Calculated properties

Within r2SCAN+rVV10, a surface Mo atom (bonded to O and 10 Mo, and to O of the adsorbate; 1.1 Å below the adsorbate-free surface's top heavy atom) beside intact adsorbed acetic acid on Mo(110) with half a monolayer of O adsorbed at three-fold hollows in a (2×1) pattern (coverage = 0.89/nm2) is found to have a Mo–O bond length of 2.11 angstrom, a Mo-Mo bond length (min) of 2.62 angstrom, an upper end of the Mo–Mo bond-length range of 3.17 angstrom and an interatomic distance of the Mo-O bond (substrate to adsorbate) of 2.18 angstrom.